{"compound": "gaseous Mo(CO)5(CNMe)", "system": "name: pentacarbonyl(methyl isocyanide)molybdenum", "method": "ωB97X-D3(BJ)", "zero point energy (ZPE) [eV]": 2.441}
{"compound": "gaseous ZnCl(O2CH)", "system": "name: chloro(formato)zinc", "method": "ωB97X-D3(BJ)", "zero point energy (ZPE) [eV]": 0.682, "lowest harmonic frequency [1/cm]": 78, "ω_max (harmonic) [1/cm]": 3125}